Task: estimate the ωB97X-D3(BJ) result for the homogeneous gas-phase protolytic reaction between Ti(NH2)2F2 and NH3 producing Ti(NH2)3F and HF.
Answer: Ti-F distance (reacting bond in the first reactant) 1.77 Å, Ti-F Mayer bond order (reacting bond in the first reactant) 0.92, Hirshfeld charge on the Ti in the first reactant 0.69 e, H-N distance (reacting bond in the second reactant) 1.01 Å and H-N Mayer bond order (reacting bond in the second reactant) 1.00